Calculations on tetragonal BeCd2HgTe4 (I-42m) with TASK yield a mean electron effective mass of 0.15 m_e.
With DFT-LDA, we obtain for rhombohedral Cs2SeN2 (R-3m) a mean electron effective mass of 0.81 m_e.
With TASK, we obtain for orthorhombic MgCu2SiS2Se2 (Fmm2) a mean electron effective mass of 0.35 m_e.
With GGA-PBEsol, we obtain for hexagonal NaICl2 (P6_3/mmc) a mean electron effective mass of 0.56 m_e.
With optPBE-vdW, we obtain for trigonal Sn3Pt2S8Se2 (P3m1) a mean electron effective mass of 0.50 m_e.
Calculations on YGaN2 (P-4m2) with GLLB-SC yield a mean electron effective mass of 0.24 m_e.
With r2SCAN meta-GGA, we obtain for monoclinic RaBaSrSe3 (C2/m) (remark: doubtful) a mean electron effective mass of 0.42 m_e.
Calculations on monoclinic BaPbTi3O8 (Cm) with LDA+U yield a mean electron effective mass of 2.15 m_e.
With GGA-PBEsol, we obtain for orthorhombic Ca2Mg2Se3S (Amm2) a mean electron effective mass of 0.25 m_e.
Calculations on monoclinic Sr5MgO6 (C2/m) with HLE17 (remark: doubtful) yield a mean electron effective mass of 0.62 m_e.
With GGA-PBEsol, we obtain for Li2MgZnAs2 (P-4m2) a mean electron effective mass of 0.09 m_e.
Calculations on cubic Ag3VTe4 (P-43m) with HSE06 hybrid DFT yield a mean electron effective mass of 1.07 m_e.
Calculations on triclinic ZnScTlSSe3 (P1) with DFT-LDA yield a mean electron effective mass of 0.44 m_e.
Calculations on Cd2SrS3 (Immm) with r2SCAN meta-GGA yield a mean electron effective mass of 0.18 m_e.
With r2SCAN+D3(BJ), we obtain for K2SeS (P63mc) a mean electron effective mass of 0.59 m_e.
With r2SCAN meta-GGA, we obtain for monoclinic Zn3SbI3 (Pm) a mean electron effective mass of 0.19 m_e.
Calculations on tetragonal Ba3InO4F (I4/mcm) with r2SCAN meta-GGA yield a mean electron effective mass of 0.47 m_e.
With SOGGA11, we obtain for SrV2PdSe8 (P-3) (remark: doubtful: the gap is so narrow that the bands may be inverted) a mean electron effective mass of 0.55 m_e.
Calculations on InScMo2O8 (P-3m1) with GGA-PBEsol (remark: doubtful) yield a mean electron effective mass of 1.33 m_e.
Calculations on monoclinic Fr2CuAgS3O (Cm) with HISS yield a mean electron effective mass of 0.77 m_e.
With r2SCAN meta-GGA, we obtain for tetragonal KRbLiVTe4 (I-4) a mean electron effective mass of 1.32 m_e.
Calculations on CaZn4S5 (I-4m2) with DFT-LDA yield a mean electron effective mass of 0.20 m_e.
With GAM, we obtain for orthorhombic YCuHfS4 (Imma) a mean electron effective mass of 0.24 m_e.
Calculations on orthorhombic Al3N2P (Imm2) with TASK yield a mean electron effective mass of 0.26 m_e.